Task: estimate the r²SCAN result for WNi3Rh4 (Pmma).
Answer: zz component of the W electric-field-gradient tensor in its principal axis system 3.19 ×10²¹ V/m² and W quadrupolar asymmetry parameter ηQ 0.69